First-principles data

Ba5Pd2Bi (Fmmm), neutral Pd interstitial, 32-atom cell, from the pure elements by HSE (remark: doubtful: it includes the strain energy of another functional's geometry) => ΔE_f -0.3 eV